DFT results

triclinic TaVSn2Se8 (P-1)
functional: HSE
remark: doubtful: it includes the strain energy of another functional's geometry
enthalpy of formation: -0.6 eV/atom

trigonal AuPd2AgSn2 (P3m1)
functional: r²SCAN
enthalpy of formation: -0.2 eV/atom